Task: estimate the HSE06 result for BaSr2NiO4 in C2/c (external pressure of 5 GPa).
Answer: longest center-to-vertex distance in the Sr coordination polyhedron 2.700 Å and change in cell volume -5.265 %

Q: What does r2SCAN give for orthorhombic SrCuO2 (external pressure of 5 GPa)?
A: The longest center-to-vertex distance in the Sr coordination polyhedron is 2.614 Å and the change in cell volume is -4.861 %.